r2SCAN+rVV10 predicts that Mo2O2BrCl7 (space group P1) has a mixing energy relative to MoOCl4 and MoOBr4 in the I4 structure of 1.280 meV per atom.